| crystal | space group | system | theory | remark | top optical phonon [cm-1] |
|---|---|---|---|---|---|
| C28H16S2 | P21/c | at p = 3 GPa | HSE06+D3(BJ) | without LO-TO splitting | 3328 |